crystal, space group, case, functional, remark, result
amorphous In-Ga-Zn oxide (In:Ga:Zn = 1:2:1), -, metal atom (of those within 4 Å) whose 1s level changes most at an O vacancy (charge +2), HSE06 ΔSCF on r2SCAN geometries, "not checked against measurements; a learned potential made the glass; without the cell's charged background, about 0.2 eV higher per unit of positive charge; some sites include a lasting rearrangement of the glass", "Ga 2p ⟨ΔE_b⟩ over 7 Ga sites (zero at the mean Ga binding energy of the film without defects) 0.65 eV; lowest Ga 2p binding energy shift among 7 Ga sites with respect to the Ga average in the defect-free film 0.19 eV; Ga 2p core-level shift (CLS) from the mean Ga 2p BE of the defect-free film, maximum across the 7 sites that are Ga 1.21 eV; In 3d ⟨ΔE_b⟩ over 4 In sites (zero at the mean In binding energy of the film without defects) 0.20 eV; lowest In 3d binding energy shift among 4 In sites with respect to the In average in the defect-free film -0.15 eV; In 3d core-level shift (CLS) from the mean In 3d BE of the defect-free film, maximum across the 4 sites that are In 0.84 eV"
amorphous In-Ga-O with In:Ga = 3:1, -, "In atom (bonded to 6 O; to 7 O without the defect; 3.25 Å from the defect) at an O vacancy holding one H (charge -1; as H on metal; the missing O was bonded to 2 In and 1 Ga; nearest metals In at 2.0 Å, In at 2.0 Å, In at 3.4 Å, In at 3.4 Å and In at 3.5 Å)", DFT (r2SCAN), "such values missed their lab check, which had only other elements; a learned potential made the glass; metals trap two of the electrons, and in HSE06 such forms are almost never as stable as charge +1", ¹¹⁵In C_Q 158 MHz; quadrupolar asymmetry 0.54
diamond cubic silicon, Fd-3m, "Bi_Si-C_Si associate, charge -1, atom: Bi with 3 Si at 2.65 to 2.66 Å and 1 C at 2.81 Å, part of the defect", HSE06 ΔSCF on r2SCAN geometries, "such values missed their lab check, which had only other elements; one k-point can split like atoms by about 0.3 eV; the frozen core may make Bi's shifts too large", Bi 4f core-level binding energy shift relative to substitutional Bi on the Si site in charge state +1 -1.32 eV
gaseous SiHEt, -, name: ethylhydridosilicon, binary-encounter-Bethe (BEB) theory on Hartree-Fock orbitals with an ωB97M-V threshold, not checked against measurements, total electron ionization cross section at 70 eV 9.72 Å²; total electron ionization cross section at 100 eV 9.15 Å²; total electron ionization cross section at 200 eV 6.91 Å²; total electron ionization cross section at 500 eV 3.91 Å²; total electron ionization cross section at 1000 eV 2.33 Å²
rutile titania, -, "Zn_i, Δμ_i = 0 for all elements, relative to the elemental phases", hybrid DFT (HSE06), a lower state may be missing; not checked against measurements, "energy of defect formation with the Fermi level at the gap centre -1.09 eV; favored charge state for the Fermi level at the gap center 2 e; E_f(q = +2, E_F = E_VBM) -4.50 eV; E_f(q = +1, E_F = E_VBM) -1.25 eV"
zinc-blende GeSi, -, "Cu_Si, an ordered alloy, charge -2, spin 1/2, about Cs symmetry, nucleus: Cu with 4 Ge at 2.32 to 2.36 Å, part of the defect, 2.36 Å from the atom with the most spin", PBEsol on HSE06 geometries, "transition-metal guests' couplings missed their lab check; much of the isotropic part may be the PAW potential's error; the orbital term is left out, and may be large", isotropic hyperfine coupling constant a_iso for ⁶³Cu -9.71 MHz
reaction Mo(CH2CHCH2)Cp(CO)2(g) + 14/3 O3(g) → Mo(s) + 6 CO2(g) + 4 CO(g) + 5 H2(g), -, -, ωB97M-V with measured sublimation enthalpies, this method missed its lab check, ΔH_298K for the reaction -36.05 eV
Nb5GaSn2, I4/mcm, r2SCAN structure, hybrid DFT (HSE06), -, a-axis ρ₀λ figure of merit in the constant-mean-free-path approximation 29.1 ×10⁻¹⁶ Ω m²; ρ₀λ product along c (constant mean free path approximation) 15.4 ×10⁻¹⁶ Ω m²; ρ_0λ from the directionally averaged conductivity in the constant-mean-free-path approximation 22.5 ×10⁻¹⁶ Ω m²
vapor-phase ligand metathesis of SiF4 with BH3 giving SiHF3 and BH2F, -, -, ωB97X-D3(BJ), -, distance between the newly bonded Si and H atoms in the first product 1.46 angstrom; MBO(Si–H) for the new bond in the first product 0.97; Hirshfeld partial charge on the Si atom of the first product 0.61 e; r_B–F (new bond in product 2) 1.32 angstrom; Mayer bond order of the new B-F bond in the second product 1.21; net charge on B in the second product from Hirshfeld population analysis 0.26 e
"Ag in the Σ = 5 (210) symmetric tilt boundary of fcc Rh, tilt axis [001]", -, solute concentration per unit boundary area: 1.24 nm⁻², DFT (r2SCAN), this method missed its lab check, energy change on moving the solute from its most stable bulk Rh site to the most stable segregation site (negative if bound) -0.81 eV
"SiCl4 adsorption on the bare tetragonal-phase SrTiO3(001) slab, SrO termination", -, "molecular adsorption, coverage 0.83 nm⁻²", r2SCAN+rVV10, the real surface's reconstruction is left out; a bond of the surface opens, "q_ads (Bader, net) -0.10 e; adsorption-induced vacuum level shift 1.89 eV"
amorphous In-Zn oxide (In:Zn = 2:1), -, "O atom (bonded to 2 In and 2 Zn; 3.26 Å from the defect) at an O vacancy holding one H (charge -1; as H on metal; the missing O was bonded to 3 In and 1 Zn; nearest metals In at 1.8 Å, In at 2.0 Å, Zn at 2.1 Å, In at 3.2 Å and In at 3.4 Å)", DFT (r2SCAN), "such values missed their lab check; a learned potential made the glass; it may ionize in a larger cell; metals trap two of the electrons, and in HSE06 such forms are almost never as stable as charge +1; includes a lasting rearrangement of the glass", nuclear quadrupole coupling constant C_Q of ¹⁷O 1.90 MHz; quadrupolar asymmetry 0.88
SiH3F(ads) → SiH2F(ads) + H(ads) on Si-terminated TaSi2(10-12), -, -, rev-vdW-DF2, not checked against measurements, reaction energy for separately adsorbed reactants and products -0.25 eV
ruthenium aluminide (RuAl), Pm-3m, "(6 -1 1) surface, unreconstructed, vicinal to Al-ended (100), second lowest-energy edge termination in PBEsol at midway chemical potentials, whose least coordinated atom is Al with 4 neighbours, with 1 more Al atom per period than the crystal and its terraces would have", RPBE on rescaled PBEsol geometries, not checked against measurements, work function φ 3.58 eV
the reaction cyclo[C(C(CH)(CH3))CHCHC(CH2)CHCH]* + O* → cyclo[C(C(C)(CH3))CHCHC(CH2)CHCH]* + OH* on Ru(0001), -, -, RPBE//rev-vdW-DF2, not checked against measurements, reaction energy for separately adsorbed reactants and products 0.28 eV
interstitial N at the (211) twin boundary in θ-CuAl2, -, solute concentration per unit boundary area: 2.71 nm⁻², r2SCAN + Landauer transport, this method missed its lab check on pure metals' clean boundaries; may include another fault beside the boundary; may not be converged, solute-induced increase in specific grain boundary resistance 0.117 fΩ m²; RA 1.03 fΩ m²; average reflection probability R 49.5 %; Landauer G/A 0.4801 ×10¹⁵ S/m²
gas-phase dissociative ionization e⁻ + YCl2(NHMe) → YCl2 + NHMe⁺ (rearranged) + 2 e⁻, -, -, CCSD(T)//ωB97X-D3(BJ), not checked against measurements, thermochemical onset at 0 K 10.02 eV
molybdenum disilicide (MoSi2), I4/mmm, "Au diffusion via vacancies, substitutional on the Si site, paired with V_Si", DFT (r2SCAN), not checked against measurements; may not be converged with the cell's size, solute–vacancy binding energy (positive = attractive) -0.14 eV
gaseous IrI2⁺, -, "triplet, cation of: iridium diiodide", ωB97X-D3(BJ), a ground state's spin is unsure, Hirshfeld charge on Ir 0.38 e; per-atom I Hirshfeld charge 0.31 e; Hirshfeld spin population on the Ir atom 1.34; Hirshfeld spin population ρ_spin of each I 0.33
gas-phase reaction Ru(EtCp)(dmpd) + H2 → Ru(EtCp)H + Hdmpd, -, "dmpd: 2,4-dimethylpentadienyl", r2SCAN-D4//PBE0-D3(BJ), not checked against measurements, enthalpy of reaction at 298 K 281.4 kJ/mol
reaction of SnCl2 with N2H4 to form Sn(NH2NH)Cl and HCl in the gas phase, -, -, collision-limit rate theory on PW6B95-D3(BJ)//ωB97X-D3(BJ), "the same calculation in ωB97M-V missed its lab check on rates; no saddle was found, and the real rate may be far lower", upper bound on log10(k_∞/cm³ molecule⁻¹ s⁻¹) at 100 °C -21.1; upper bound on log10(k_∞/cm³ molecule⁻¹ s⁻¹) at 200 °C -18.8; upper bound on log10(k_∞/cm³ molecule⁻¹ s⁻¹) at 300 °C -17.2; upper bound on log10(k_∞/cm³ molecule⁻¹ s⁻¹) at 400 °C -16.1
low-density non-crystalline InGaZnO4 (mass density 5.53 g/cm³), -, "Zn atom (bonded to 4 O; 3.71 Å from the defect) at interstitial H (charge +1; as a hydroxyl; nearest metals Ga at 2.4 Å, Ga at 2.6 Å, Zn at 2.6 Å, Zn at 2.9 Å and Ga at 3.0 Å)", DFT (r2SCAN), "not checked against measurements; a learned potential made the glass; without the cell's charged background, about 0.2 eV higher per unit of positive charge; with the core hole its sign may differ", Zn 1s XPS binding energy shift (initial-state approximation) referenced to the mean of all Zn sites in the defect-free film 0.65 eV; initial-state Zn 1s core-level shift (CLS) from the same atom's binding energy in the pristine structure 0.24 eV
hexagonal lanthana, -, "N_O, charge 0, spin 1/2, on the O site with 6 La at a mean 2.73 Å, about D3d symmetry, nucleus: O with 4 La at 2.37 to 2.43 Å, 3.14 Å from the atom with the most spin, mean of 6 alike", PBEsol on HSE06 geometries, -, isotropic ¹⁷O HFCC -0.41 MHz; ¹⁷O anisotropic hfi parameter (A∥ − a)/2 -1.52 MHz; nuclear quadrupole coupling constant of ¹⁷O -0.35 MHz; Voronoi spin population of the atom 0.009 electrons
one Cr atom on free-standing monolayer 1H-MoS2 with Re in place of one Mo, -, -, RPBE on r2SCAN+rVV10 geometries, the same calculation in r2SCAN+rVV10 missed its lab check, "adsorption energy at the most stable site, relative to the isolated atom (positive = bound) 0.94 eV; ΔE at the most stable site, relative to an adatom on the defect-free sheet -0.10 eV"